Within LDA, ordered CaTe0.25S0.75 in Pm-3m (remark: doubtful: it includes the strain energy of another functional's geometry) is found to have an energy of mixing ΔE_mix (reference states: CaS and CaTe, both in space group Fm-3m) of 97.72 meV atom⁻¹.